Computed values

crystal; space group; system; functional; minimum B–P distance at maximum stress among atoms that are neighbors in the unstrained crystal [Å]; d_max(B–P) at peak stress over pairs that are neighbors at zero strain [Å]
BP; F-43m; in tension along [111], other stresses relaxed; r2SCAN; 1.98; 2.29